Formula, Space group, Functional, Result
Fe6PtPdNi2, P4mm, PBEsol, lowest ω_opt(Γ) (< 0 if imaginary) 54.66 cm-1
orthorhombic ordered LaP0.2As0.8, #71, MS-PBEl, calculated energy band gap 0.00 eV